Calculated properties

When a selenium substitutional on bromine (next to 3 Mo) in WMoAs₂Br₂ [P3m1] (1 in 8) is calculated with HSE06+D3(BJ), the calculated largest E$_{g}$ near the Fermi energy is 0.565 eV and the calculated E$_{gap}$ (HOMO-LUMO) is 0.000 eV.
We ran HSE12 on neutral Ge$_\text{C}$ in Hf$_{4}$C$_{2}$SiGe [P$\bar{6}$m2] (32 atoms per supercell) and found that its electronic density of states near the Fermi level (within about 0.4 eV) is 0.282 states/eV per atom.